Compound & Symmetry & Method & Density [g/cm³] & Energy above competing phases [meV/atom] & Cohesive energy [eV/atom] \\
\hline
monoclinic Zn2WO5 & C2/c, no. 15 & r2SCAN & 6.79 & 28 & 5.13 \\